DFT results

Q: What does PBEsol give for ordered Sn0.25Ge0.75Se2 (P-4)?
A: The total (electronic + ionic) dielectric constant is 12.5.

Task: estimate the PET-MAD-S 1.6 (machine-learned potential) result for ordered Rb1.5K0.5S (P-4m2).
Answer: bulk modulus B_0 18 GPa